First-principles data

Within hybrid DFT (HSE06), the Cl_O-Sr_Zr complex in monoclinic zirconia (charge -2, spin 1/2, on the O site with 3 Zr at a mean 2.09 Å, about C1 symmetry) is found to have a spin population summed over all Cl atoms of 0.01 electrons, a spin population summed over all O atoms of 0.28 electrons, a spin population summed over all Sr atoms of 0.00 electrons and a spin population summed over all Zr atoms of 0.71 electrons.